Computed values

Compound, Space group, System, Theory, Ionization energy [eV]
chalcopyrite CdGeP2, I-42d, "(110) surface plane, film thickness 4.0 Å", HSE06@PBE, 6.05